Simulation summary

PBE+D3(BJ) run on BiSbSTe2 in R3m finished: cell volume per atom = 29.5 Å³ per atom
DFT-PBE run on type-VIII clathrate elemental silicon, neutral single vacancy (V_{Si}) (site 4 of 4), 46-atom cell finished: mean radial displacement of the defect's first coordination shell (positive outward) = -0.182 Å, maximum host-atom displacement = 0.322 Å
DFT (LDA) run on ZrTiSi2 in Pmc21, (010) facet, 5.1 Å film (remark: doubtful: it includes the strain energy of another functional's geometry) finished: γ_surf = 2.71 J m-2
DFT-PBEsol run on löllingite-type ruthenium diarsenide, neutral interstitial As (As_{i}), 24-atom cell finished: maximum host-atom displacement = 1.367 Å
DFT-PBEsol run on Mo3GeSi5 in Fmm2 finished: D(E) averaged from about 0.4 eV below to about 0.4 eV above EF = 0.136 states/eV per atom
DFT-PBEsol run on AlGa3P2As2 in Pm finished: cell volume per atom = 21.4 Å³ per atom
DFT-PBE run on TaWO4 in Cmmm, (010) facet, 7.1 Å film finished: work function φ = 5.23 eV
TPSS run on Na5MnO4 in Pmn21, N replacing O (N_{O}) (site 1 of 3), 12.5% N finished: total magnetization of the cell = 7 μB, maximum atom-resolved spin moment = 3.425 μB
HSE06@PBE run on wurtzite boron monophosphide, (10-10) facet, 13.8 Å film finished: electron affinity = 4.09 eV
DFT (LDA) run on NbMoS3Se in Cm, sheet, 1 layer (remark: doubtful: it includes the strain energy of another functional's geometry) finished: formation energy = -1.02 eV/atom
DFT (LDA) run on tantalum(III) nitride (TaN) in P-6m2 finished: D(E) averaged from about 0.2 eV below to about 0.2 eV above EF = 0.040 states/eV per atom
PET-MAD-S 1.6 (machine-learned potential) run on TiGeCSi in P3m1, neutral interstitial Ge (Ge_{i}), 36-atom cell, from the pure elements finished: defect formation energy = 1.48 eV
DFT-PBE run on elemental iron (Fe) in Fm-3m, (111) facet, 21.6 Å film (remark: doubtful: it includes the strain energy of another functional's geometry) finished: γ_surf = 2.78 J m-2 [experimental value: Fe (δ, Im-3m): mean surface energy = 1.91 J/m² (at melting point, in argon, zero creep)]
DFT (LDA) run on NbWSSe3 in P3m1, Bi replacing Se (Bi_{Se}) (site 2 of 3), 8.33% Bi (remark: doubtful) finished: D(E) averaged from about 0.4 eV below to about 0.4 eV above EF = 0.502 states/eV per atom
DFT-PBE run on Hf2ZrSnO8 in I-42m (remark: doubtful: the cell and its end members may not have kept one structure) finished: mixing energy relative to Hf3ZrO8 and ZrSn3O8 in the I-42m structure = -5.591 meV atom⁻¹
DFT (r2SCAN) run on Ga2S2Te in I41md, neutral Ga interstitial, 30-atom cell, from the pure elements (remark: doubtful: it includes the strain energy of another functional's geometry) finished: defect formation energy = 2.51 eV